DFT results

(001)-oriented YbNi4As2 surface [P42/mnm, no. 136], d_slab = 7.4 Å by PET-OMat-S (machine-learned potential) -> surface energy 1.51 J m-2